Calculated properties

compound & case & functional & remark & gain ΔNs in sphere-integrated s-state occupation, referenced to the same atom in the defect-free system \\
\hline
amorphous Ga-Zn oxide (Ga:Zn = 2:1) & Zn atom (with a share of the trapped electrons; neighbours O at 1.94 and 2.04 Å; nearest metal Zn at 2.33 Å; 2.61 Å from the defect) at interstitial H (charge -1; as a hydroxyl; nearest metals Zn at 2.4 Å, Zn at 2.5 Å, Zn at 2.6 Å, Zn at 2.8 Å and Ga at 2.8 Å) & r2SCAN & a learned potential made the glass; metals trap two of the electrons, and in HSE06 such forms are almost never as stable as charge +1; includes a lasting rearrangement of the glass & 0.13 \\
InGaZnO4 in the amorphous phase & Zn atom (with a share of the trapped electrons; neighbours O at 2.10, 2.12, 2.15 and 2.20 Å; nearest metal In at 2.86 Å; 2.15 Å from the defect) at an O vacancy holding one H (charge -1; as H on metal; the missing O was bonded to 1 In, 1 Ga and 1 Zn; nearest metals In at 1.9 Å, Ga at 2.1 Å, Zn at 2.1 Å, Ga at 2.8 Å and Ga at 3.2 Å) & r2SCAN & a learned potential made the glass; it may ionize in a larger cell; metals trap two of the electrons, and in HSE06 such forms are almost never as stable as charge +1 & 0.06 \\
Ga2O3 in the amorphous phase & Ga atom (with a share of the trapped electrons; neighbours O at 1.88, 1.98 and 2.04 Å; nearest metal Ga at 2.63 Å; 1.52 Å from the defect) at an O vacancy (charge 0; the missing O was bonded to 3 Ga; nearest metals Ga at 1.5 Å, Ga at 1.6 Å, Ga at 2.5 Å, Ga at 3.3 Å and Ga at 3.3 Å) & r2SCAN & a learned potential made the glass & 0.13 \\
amorphous In-Ga-Zn oxide (In:Ga:Zn = 5:1:6) & Ga atom (with a share of the trapped electrons; neighbours O at 1.86, 1.89 and 1.90 Å; nearest metal In at 2.59 Å; 1.49 Å from the defect) at an O vacancy (charge 0; the missing O was bonded to 2 In and 1 Ga; nearest metals Ga at 1.5 Å, In at 1.8 Å, Zn at 3.2 Å, In at 3.3 Å and Zn at 3.4 Å) & r2SCAN & a learned potential made the glass; includes a lasting rearrangement of the glass & 0.06 \\
amorphous In-Ga-Zn-O (In:Ga:Zn = 1:3:2) & In atom (with a share of the trapped electrons; neighbours O at 2.27, 2.31, 2.38 and 2.49 Å; nearest metal Ga at 2.88 Å; 3.28 Å from the defect) at an O vacancy holding one H (charge -1; as H on metal; the missing O was bonded to 3 Ga and 1 Zn; nearest metals Ga at 2.0 Å, Ga at 2.2 Å, Ga at 2.4 Å, Zn at 2.4 Å and Ga at 3.0 Å) & r2SCAN & a learned potential made the glass; it may ionize in a larger cell; metals trap two of the electrons, and in HSE06 such forms are almost never as stable as charge +1; includes a lasting rearrangement of the glass & 0.28 \\
amorphous In-Zn-O with In:Zn = 1:1 & In atom (with a share of the trapped electrons; neighbours O at 2.17, 2.18, 2.19, 2.49 and 2.53 Å; nearest metal Zn at 2.98 Å; 1.95 Å from the defect) at an O vacancy (charge 0; the missing O was bonded to 2 In and 2 Zn; nearest metals Zn at 1.6 Å, In at 2.0 Å, Zn at 2.1 Å, In at 2.3 Å and Zn at 3.4 Å) & r2SCAN & a learned potential made the glass; it may ionize in a larger cell & 0.07 \\
amorphous In-Ga-Zn-O (In:Ga:Zn = 2:2:1) & In atom (with a share of the trapped electrons; neighbours O at 2.22, 2.23 and 2.26 Å; nearest metal Ga at 2.85 Å; 4.18 Å from the defect) at interstitial H (charge -1; as a hydroxyl; nearest metals Ga at 2.5 Å, In at 2.7 Å, Ga at 3.2 Å, In at 3.2 Å and Ga at 3.5 Å) & r2SCAN & a learned potential made the glass; it may ionize in a larger cell; metals trap two of the electrons, and in HSE06 such forms are almost never as stable as charge +1; includes a lasting rearrangement of the glass & 0.31 \\
amorphous In-Ga-Zn-O (In:Ga:Zn = 1:1:2) & In atom (with a share of the trapped electrons; neighbours O at 2.11, 2.21, 2.31 and 2.52 Å; nearest metal Ga at 2.56 Å; 3.98 Å from the defect) at interstitial H (charge -1; as a hydroxyl; nearest metals Ga at 2.5 Å, In at 2.7 Å, Ga at 2.8 Å, In at 3.0 Å and Zn at 3.1 Å) & r2SCAN & a learned potential made the glass; the structure isn't a minimum in HSE06; metals trap two of the electrons, and in HSE06 such forms are almost never as stable as charge +1; includes a lasting rearrangement of the glass & 0.20 \\